Computed values

## NbMnNi2 in P4/mmm
r2SCAN meta-GGA results
unscreened plasma energy of free electrons: 4.13 eV
least unscreened plasma energy over polarisations: 3.89 eV
lowest plasmon: 8.87 eV
sunlight absorbed by an opaque piece: 40 %
daylight through a 10 nm film: 12 %
width of hyperbolic range: 0.00 eV

## monoclinic Y6Rh2AsTe3 in C2/m
r²SCAN+rVV10 results
unscreened plasma energy of free electrons: 2.37 eV
least unscreened plasma energy over polarisations: 2.24 eV
lowest plasmon: 1.31 eV
width of clear window above plasmon: 0.00 eV
sunlight absorbed by an opaque piece: 60 %
daylight through a 10 nm film: 35 %

## orthorhombic Y2Ga3 in Fdd2
r2SCAN meta-GGA results
unscreened plasma energy of free electrons: 2.86 eV
least unscreened plasma energy over polarisations: 2.16 eV
lowest plasmon: 13.96 eV
plasmonic quality −ε1/ε2 at 633 nm: 0.05
sunlight absorbed by an opaque piece: 43 %
daylight through a 10 nm film: 24 %

## Hf3Cu2Zn4 in C2/m
r2SCAN meta-GGA results
unscreened plasma energy of free electrons: 4.56 eV
least unscreened plasma energy over polarisations: 3.85 eV
lowest plasmon: 15.84 eV
plasmonic quality −ε1/ε2 at 633 nm: 0.30
sunlight absorbed by an opaque piece: 43 %
daylight through a 10 nm film: 33 %

## monoclinic Y2NiGa2 in C2/m
r2SCAN meta-GGA results
unscreened plasma energy of free electrons: 2.95 eV
least unscreened plasma energy over polarisations: 1.71 eV
lowest plasmon: 13.77 eV
plasmonic quality −ε1/ε2 at 633 nm: 0.20
sunlight absorbed by an opaque piece: 45 %
daylight through a 10 nm film: 33 %

## hexagonal HfTiPd4Al2 in P-6m2
r2SCAN meta-GGA results
unscreened plasma energy of free electrons: 4.10 eV
least unscreened plasma energy over polarisations: 3.10 eV
lowest plasmon: 13.59 eV
sunlight absorbed by an opaque piece: 48 %
daylight through a 10 nm film: 27 %
width of hyperbolic range: 0.00 eV

## orthorhombic Mg6NiRh5 in Immm
r2SCAN meta-GGA results
unscreened plasma energy of free electrons: 6.05 eV
least unscreened plasma energy over polarisations: 5.77 eV
lowest plasmon: 15.19 eV
plasmonic quality −ε1/ε2 at 633 nm: 0.46
sunlight absorbed by an opaque piece: 33 %
daylight through a 10 nm film: 31 %

## tetragonal NdScSi in I4/mmm
r2SCAN meta-GGA results
unscreened plasma energy of free electrons: 2.23 eV
least unscreened plasma energy over polarisations: 1.58 eV
lowest plasmon: 13.87 eV
sunlight absorbed by an opaque piece: 52 %
daylight through a 10 nm film: 29 %
width of hyperbolic range: 0.00 eV

## orthorhombic BaSrIr2 in Amm2
r2SCAN meta-GGA results
unscreened plasma energy of free electrons: 2.74 eV
least unscreened plasma energy over polarisations: 2.18 eV
lowest plasmon: 10.14 eV
sunlight absorbed by an opaque piece: 59 %
daylight through a 10 nm film: 31 %
width of hyperbolic range: 0.00 eV

## trigonal Zr2Cu4GaAl in P-3m1
r2SCAN meta-GGA results
unscreened plasma energy of free electrons: 3.73 eV
least unscreened plasma energy over polarisations: 3.68 eV
lowest plasmon: 14.63 eV
sunlight absorbed by an opaque piece: 50 %
daylight through a 10 nm film: 20 %
width of hyperbolic range: 0.00 eV

## tetragonal ScW2Tc3 in P4/mmm
r2SCAN meta-GGA results
unscreened plasma energy of free electrons: 3.87 eV
least unscreened plasma energy over polarisations: 3.21 eV
lowest plasmon: 11.37 eV
sunlight absorbed by an opaque piece: 40 %
daylight through a 10 nm film: 9 %
width of hyperbolic range: 0.00 eV

## orthorhombic Ti3W3B4 in Amm2
r2SCAN meta-GGA results
unscreened plasma energy of free electrons: 3.99 eV
least unscreened plasma energy over polarisations: 3.09 eV
lowest plasmon: 23.27 eV
sunlight absorbed by an opaque piece: 44 %
daylight through a 10 nm film: 19 %
width of hyperbolic range: 0.00 eV

## monoclinic La6SnP2Te3 in C2/m
r²SCAN+rVV10 results
unscreened plasma energy of free electrons: 2.99 eV
least unscreened plasma energy over polarisations: 2.50 eV
lowest plasmon: 14.06 eV
sunlight absorbed by an opaque piece: 67 %
daylight through a 10 nm film: 54 %
width of hyperbolic range: 0.00 eV

## La2Rh4Ge3As in P-4m2
r2SCAN meta-GGA results
unscreened plasma energy of free electrons: 3.75 eV
least unscreened plasma energy over polarisations: 2.52 eV
lowest plasmon: 15.33 eV
sunlight absorbed by an opaque piece: 45 %
daylight through a 10 nm film: 33 %
width of hyperbolic range: 0.00 eV

## orthorhombic TaNb3Ir4 in Pmma
r2SCAN meta-GGA results
unscreened plasma energy of free electrons: 5.35 eV
least unscreened plasma energy over polarisations: 4.61 eV
lowest plasmon: 13.49 eV
sunlight absorbed by an opaque piece: 37 %
daylight through a 10 nm film: 18 %
width of hyperbolic range: 0.00 eV

## rhombohedral Ba2Mg6PdGa in R-3m
r2SCAN meta-GGA results
unscreened plasma energy of free electrons: 2.58 eV
least unscreened plasma energy over polarisations: 2.31 eV
lowest plasmon: 9.47 eV
plasmonic quality −ε1/ε2 at 633 nm: 0.32
sunlight absorbed by an opaque piece: 39 %
daylight through a 10 nm film: 25 %

## tetragonal Hf2Ni2Sb in P4/mbm
r2SCAN meta-GGA results
unscreened plasma energy of free electrons: 3.20 eV
least unscreened plasma energy over polarisations: 2.48 eV
lowest plasmon: 16.75 eV
sunlight absorbed by an opaque piece: 42 %
daylight through a 10 nm film: 22 %
width of hyperbolic range: 0.00 eV

## tetragonal LaPd2ZnAl in P4/nmm
r2SCAN meta-GGA results
unscreened plasma energy of free electrons: 4.64 eV
least unscreened plasma energy over polarisations: 3.57 eV
lowest plasmon: 11.71 eV
plasmonic quality −ε1/ε2 at 633 nm: 0.45
sunlight absorbed by an opaque piece: 33 %
daylight through a 10 nm film: 34 %

## tetragonal Ca2FePdN in P4/mmm
r2SCAN meta-GGA results
unscreened plasma energy of free electrons: 1.87 eV
least unscreened plasma energy over polarisations: 1.67 eV
lowest plasmon: 9.69 eV
plasmonic quality −ε1/ε2 at 633 nm: 0.04
sunlight absorbed by an opaque piece: 48 %
daylight through a 10 nm film: 29 %

## CaHfIr2Al in I-4m2
r2SCAN meta-GGA results
unscreened plasma energy of free electrons: 3.73 eV
least unscreened plasma energy over polarisations: 3.53 eV
lowest plasmon: 15.35 eV
sunlight absorbed by an opaque piece: 48 %
daylight through a 10 nm film: 30 %
width of hyperbolic range: 0.00 eV

## tetragonal Sr2Au3ZnAl4 in P-4m2
r2SCAN meta-GGA results
unscreened plasma energy of free electrons: 5.17 eV
least unscreened plasma energy over polarisations: 3.72 eV
lowest plasmon: 12.19 eV
plasmonic quality −ε1/ε2 at 633 nm: 0.63
sunlight absorbed by an opaque piece: 32 %
daylight through a 10 nm film: 30 %

## tetragonal HfGa2Al in I-4m2
r2SCAN meta-GGA results
unscreened plasma energy of free electrons: 5.36 eV
least unscreened plasma energy over polarisations: 4.96 eV
lowest plasmon: 16.02 eV
sunlight absorbed by an opaque piece: 46 %
daylight through a 10 nm film: 18 %
width of hyperbolic range: 0.00 eV

## tetragonal Sr4GaBi4 in P42/nmc
r²SCAN+rVV10 results
unscreened plasma energy of free electrons: 1.84 eV
least unscreened plasma energy over polarisations: 1.76 eV
lowest plasmon: 11.93 eV
sunlight absorbed by an opaque piece: 67 %
daylight through a 10 nm film: 41 %
width of hyperbolic range: 0.00 eV

## NbNi9As2 in P4/mmm
r2SCAN meta-GGA results
unscreened plasma energy of free electrons: 2.59 eV
least unscreened plasma energy over polarisations: 2.08 eV
lowest plasmon: 17.81 eV
plasmonic quality −ε1/ε2 at 633 nm: 0.11
sunlight absorbed by an opaque piece: 38 %
daylight through a 10 nm film: 18 %